Calculated properties

SiGe(110) (F-43m) on InGaN2(100) (Pmc2_1) [wurtzite (11-20)] by r²SCAN+rVV10 with HSE06 band edges → barrier height for holes going from SiGe to InGaN2 1.35 eV, barrier height for electrons going from InGaN2 to SiGe 0.759 eV
CaHCl(001) (P4/nmm) on La2O2Te(102) (I4/mmm) by r²SCAN+rVV10 with HSE06 band edges → barrier height for holes going from CaHCl to La2O2Te -3.46 eV, barrier height for electrons going from La2O2Te to CaHCl -1.15 eV
Pb/BeTe(001) stack by r²SCAN with HSE06 band edges (remark: this method failed a lab check: a barrier's change between two contacts on one III–V crystal; this method failed a lab check: a barrier's change between two nitrides or other such compounds on Si or Ge) → Ec − EF at the interface 1.87 eV, EF − Ev at the interface 0.540 eV
Ga/InGaP2(001) stack by r²SCAN with HSE06 band edges (remark: this method failed a lab check: a barrier's change between two contacts on one III–V crystal; this method failed a lab check: a barrier's change between two nitrides or other such compounds on Si or Ge) → Ec − EF at the interface 0.948 eV, EF − Ev at the interface 0.786 eV
P63/mmc C(0001) on P3121 GaPO4(0001) by r²SCAN+rVV10 with HSE06 band edges (remark: this method failed a lab check: a barrier's change between two metals on one substrate) → Ec − EF at the interface 1.52 eV, EF − Ev at the interface 5.19 eV
Ir2P(100) (Fm-3m)/Pt3Ge(101) (I4/mcm), coincidence cell 2 by r²SCAN+rVV10 → ideal work of separation (W_sep) 4.19 J/m2, shortest distance across the interface 2.43 angstrom, work function of Ir2P minus that of Pt3Ge -0.287 eV
ZnO(10-10) (P6_3mc) with a W(100) (Pm-3n) overlayer by r²SCAN+rVV10 with HSE06 band edges (remark: this method failed a lab check: a barrier's change between two metals on one substrate) → Ec − EF at the interface 0.0699 eV, EF − Ev at the interface 2.45 eV [measured: W on ZnO: Schottky barrier for electrons 0.49 eV ((0001) face, UV ozone cleaned, air exposed; ideality factor 3.2, I-V)]
TiAl(110) (P4/mmm)/GaP(110) (F-43m) by r²SCAN+rVV10 (remark: this method failed a lab check: work of separation) → ideal work of separation (W_sep) 1.92 J/m2